DFT results

compound, case, method, Ea from the adsorbed reactant [eV], "Ea of the reverse step, with the products adsorbed apart as the reference [eV]", "ΔΔE_TS (covered − clean, each vs. gas phase) [eV]"
HCOOH* → COOH* + H* on Ru(0001) precovered with 9.8 CO/nm², 1.02 nm² surface supercell, RPBE//rev-vdW-DF2, 1.33, 1.02, 0.88